With DFT-HSE06, we obtain for the Ga₂GeO₅ (001) surface [Cmcm] (film thickness 14.4 Å) a theoretical band gap of 4.25 eV.